Simulation summary

Within r2SCAN, orthorhombic Zr6TiV3Ag2 (Cmmm, No. 65) (remark: doubtful) is found to have an average DOS within approximately ±0.4 eV of the Fermi level of 0.844 states/eV per atom, a spin polarization near the Fermi level of -24.88 %, a highest spin magnetic moment among all atomic sites of 2.442 μ_B and a ΔE vs. I4mm order of 3.080 meV atom⁻¹.
Within r2SCAN, TaWSe5 (C2/c) is found to have a crystallographic density Dx of 7.223 g cm⁻³, an average nearest-neighbour interatomic distance of 2.452 Å, a cell parameter a of 10.62 Å, a cell length b of 7.803 Å, a c of 9.146 Å and a conventional-cell β of 112.8 °.
Within PBEsol, tetragonal SrCu2SiS4 (P-42c, No. 112) is found to have a ΔE vs. I-42m order of 137.0 meV atom⁻¹ and a hole conductivity effective mass (directional harmonic mean) of 1.490 mₑ.
Within r2SCAN, monoclinic Fe2Co2Cu5Au3 (Cm, No. 8) ((001) plane strained biaxially by -1.5%, remaining dimensions unchanged) is found to have a total magnetic moment per atom of 0.82 Bohr magnetons per atom.
cubic FrKLaAgCl6 (F-43m, No. 216) was studied in PBEsol, where its enthalpy of formation equals -1.83 eV/atom.
tetragonal germanous oxide (P4/nmm, No. 129) was studied in r2SCAN, where its median ħω of optical transitions equals 5.553 eV.
cubic VRuCoGa (F-43m, No. 216) was studied in r2SCAN, where its volume equals 12.7 A^3/atom.
Within r²SCAN0, tetragonal calcium metatantalate (P4/mmm, No. 123) (fixed SrTa2O6 cell) is found to have a computed minimum direct band gap of 5.295 eV.
trigonal Na2BeGeP2 (P3m1, No. 156) was studied in PBEsol, where its bulk modulus B equals 47 GPa.
Within SCAN+rVV10, trigonal Ir2Rh3Ag (P3m1, No. 156) (-0.75% axial strain in the [0001] direction) is found to have a volume of 14.0 A^3/atom.
triclinic K3MnSi2O7 (P-1, No. 2) was studied in r2SCAN, where its highest spin magnetic moment among all atomic sites equals 3.750 μ_B.
Within PBEsol, tetragonal manganese disilicide (P4/mmm, No. 123) is found to have an enthalpy of formation of -0.21 eV/atom.